niobium gold carbide (Nb2AuC) [R-3m]
functional: r²SCAN+D3(BJ)-ATM+SOC
formation energy: -0.51 eV per atom

tin telluride (SnTe2) [Pnnm]
functional: optPBE-vdW
theoretical band gap: 0.00 eV

Ag2CuSiTe4 [I-42m], +1% axial strain in the [001] direction
functional: r2SCAN meta-GGA
lattice constant a: 5.911 Å
lattice constant c: 13.16 Å
density: 5.908 g/cm³
mean distance to the nearest neighbour: 2.608 Å
shortest distance from Si to its first shell of neighbours: 2.554 Å
longest distance from Si to its first shell of neighbours: 2.554 Å

scandium indium aluminum oxide (ScInAl2O6) [P-3m1], at 12 GPa
functional: LDA (VWN)
theoretical smallest direct gap: 3.522 eV